DFT results

crystal	symmetry	case	method	remark	result
Mg4ZrSnO8	P2/m	-	LDA+U	-	electron band mass 0.41 mₑ
ordered Hf0.75Zr0.25O2	Pmm2	-	PBE0@PBE	-	calculated minimum direct energy gap 7.236 eV
Al3B5N8	Pmm2	-	rev-vdW-DF2	-	E_form -1.0 eV per atom
RhTi5Al6	P4/mmm	-	DFT (r2SCAN)	-	calculated E_gap 0.0 eV
HfZrTi2S8	P2/m	-	SCAN	doubtful	electron band mass 0.82 mₑ
GaAlPSb	R3m	+2% equibiaxial strain in (0001)	DFT-PBE	-	atomic volume 26 A^3/atom
AgCuTa2O6	R32	-0.5% uniaxial strain along [0001]	DFT-PBEsol	-	calculated minimum direct energy gap 0.783 eV
CoCu3	I4/mmm	-	EAM (force field)	-	K_0 128 GPa